DFT results

Q: What does r2SCAN (Freysoldt) give for lone Si in polar HfO2 at Δμ(O) = −2 eV?
A: The first-electron trap depth is 0.563 eV, the E_opt of the first trapped electron is 2.47 eV, the U (correlation energy) is 0.172 eV and the binding energy is 0.000 eV.

Q: What does hybrid DFT (HSE06) give for LiSr2Cu3Se4 (space group #31)?
A: The calculated direct gap Eg^dir is 1.96 eV.

Task: estimate the DFT (r2SCAN) result for BeZnGa6As8 (space group #216).
Answer: net magnetization 0.0 μ_B/atom

Q: What does DFT (r2SCAN) give for LaLuSe3 (space group #63)?
A: The mass density is 6.82 g/cm3, the energy above the lowest-energy combination of other phases is -6 meV per atom and the atomisation energy per atom is 5.40 eV atom⁻¹.

Task: estimate the DFT (r2SCAN) result for BaCu (space group #194).
Answer: formation energy 0.0 eV atom⁻¹

Task: estimate the HSE with 33% exact exchange result for a crystal of CuInSe2 grown at anion share 1, copper share 0.7 and a temperature of 600 °C, with lithium doping of 10^18 per cm³.
Answer: log10 hole carrier concentration (cm-3) 18.86, acceptor ionization energy 0.0386 eV, log10 of the number of compensating elementary charges per cm³ 16.58 and solute supersaturation Δμ -0.658 eV

Task: estimate the DFT (PBE) result for hydrogen in rhodium with 10 ppm of copper at +0.7 GPa and 145°C (remark: positive pressure is hydrostatic tension).
Answer: trap binding energy 0.0545 eV

Q: What does r2SCAN+rVV10 give for CdSiP2 (110) (space group #122)?
A: The ionisation energy IE at the slab's level of DFT is 5.58 eV and the electron affinity χ at the slab's level of theory is 4.05 eV.

Q: What does DFT (LDA) give for CoNiP (space group #62)?
A: The formation energy is -0.7 eV atom⁻¹.

Task: estimate the RPBE result for YCoGaGe2 (100) (space group #107).
Answer: RPBE ΔE_ads(*H) -0.31 eV

Q: What does DFT (r2SCAN) give for Nd8CdS9F8 (space group I4/mmm) (remark: 4f levels left out)?
A: The calculated Eg is 0.5 eV.

Q: What does DFT (PBE) give for C15 LuRh2 (space group Fd-3m)?
A: The mass density is 12.11 g/cm3, the energy above the lowest-energy combination of other phases is -58 meV per atom, the atomisation energy per atom is 5.94 eV atom⁻¹ and the Fermi-level density of states is 0.56 per eV per atom.